DFT results

Pt3AuBi8 (space group R-3) | PET-MAD-S 1.6 (machine-learned potential) | bulk modulus 83 GPa